First-principles data

| compound | space group | theory | atomic volume [Å³/atom] |
|---|---|---|---|
| O5VW | Pm | MACE-MPA-0 (machine-learned potential) | 13 |